First-principles data

Task: estimate the HSE06 result for CsK2TaTe4 (space group I-42m).
Answer: calculated smallest direct gap 1.88 eV, calculated energy gap including spin-orbit interaction 1.76 eV and calculated lowest direct bandgap including spin-orbit interaction 1.76 eV

Task: estimate the r²SCAN result for Mo3Mn (space group #65).
Answer: formation energy per atom 0.07 eV atom⁻¹

Q: What does r²SCAN shifted to the HSE06 gap + SOC give for Tl2AgCaBr5 (space group #36)?
A: The refractive index extrapolated to infinite wavelength is 2.09, the ion-clamped dielectric constant is 4.36, the real part of the complex refractive index at 589 nm is 2.18, the long-wavelength Δn is 0.029, the optical anisotropy Δn (589 nm) is 0.037 and the Abbe number V_d is 16.

Q: What does r²SCAN give for Ti3TaGa2C2 (space group #156)?
A: The formation energy per atom is -0.81 eV atom⁻¹.